First-principles data

Task: estimate the r2SCAN with the gap of HSE06, with independent particles result for ZnBeSi₂N₄ (space group Pc).
Answer: extinction coefficient k of the film at 193 nm 0.04 and n_film(193 nm) 2.62